Calculated properties

With r2SCAN, we obtain for YZrAsS (space group P4/nmm, #129) a total magnetic moment per atom of 0.00 μB/atom.